formula, system, functional, remark, result
gaseous SnF4(C2H4), name: (ethylene)tetrafluorotin, binary-encounter-Bethe (BEB) theory on G0W0 levels//ωB97X-D3(BJ), not checked against measurements, total electron-impact ionization cross section at 15 eV 0.256 Å²; total electron-impact ionization cross section at 20 eV 2.36 Å²; total electron-impact ionization cross section at 30 eV 6.42 Å²; total electron-impact ionization cross section at 50 eV 10.5 Å²; total electron-impact ionization cross section at 70 eV 12.0 Å²; total electron-impact ionization cross section at 100 eV 12.5 Å²
gaseous Al(O2CH)3, name: tris(formato)aluminium, binary-encounter-Bethe (BEB) theory on G0W0 levels//ωB97X-D3(BJ), not checked against measurements, total electron-impact ionization cross section at 15 eV 1.01 Å²; total electron-impact ionization cross section at 20 eV 3.85 Å²; total electron-impact ionization cross section at 30 eV 9.12 Å²; total electron-impact ionization cross section at 50 eV 14.5 Å²; total electron-impact ionization cross section at 70 eV 16.3 Å²; total electron-impact ionization cross section at 100 eV 16.8 Å²
gaseous CHF2CN, name: difluoroacetonitrile, binary-encounter-Bethe (BEB) theory on G0W0 levels//ωB97X-D3(BJ), not checked against measurements, total electron-impact ionization cross section at 15 eV 0.142 Å²; total electron-impact ionization cross section at 20 eV 1.19 Å²; total electron-impact ionization cross section at 30 eV 3.41 Å²; total electron-impact ionization cross section at 50 eV 5.85 Å²; total electron-impact ionization cross section at 70 eV 6.79 Å²; total electron-impact ionization cross section at 100 eV 7.13 Å²
gaseous SiH4, name: silane, binary-encounter-Bethe (BEB) theory on G0W0 levels//ωB97X-D3(BJ), not checked against measurements, total electron-impact ionization cross section at 15 eV 0.628 Å²; total electron-impact ionization cross section at 20 eV 2.03 Å²; total electron-impact ionization cross section at 30 eV 3.88 Å²; total electron-impact ionization cross section at 50 eV 4.98 Å²; total electron-impact ionization cross section at 70 eV 5.01 Å²; total electron-impact ionization cross section at 100 eV 4.64 Å²
gaseous C3F8, name: octafluoropropane, binary-encounter-Bethe (BEB) theory on G0W0 levels//ωB97X-D3(BJ), not checked against measurements, total electron-impact ionization cross section at 15 eV 0.0339 Å²; total electron-impact ionization cross section at 20 eV 1.07 Å²; total electron-impact ionization cross section at 30 eV 4.85 Å²; total electron-impact ionization cross section at 50 eV 9.63 Å²; total electron-impact ionization cross section at 70 eV 11.9 Å²; total electron-impact ionization cross section at 100 eV 13.1 Å²
gaseous CrF5, name: chromium pentafluoride, binary-encounter-Bethe (BEB) theory on Hartree-Fock orbitals with an ωB97M-V threshold, not checked against measurements; its ionization threshold is unsure, total electron-impact ionization cross section at 15 eV 0.0259 Å²; total electron-impact ionization cross section at 20 eV 0.297 Å²; total electron-impact ionization cross section at 30 eV 2.31 Å²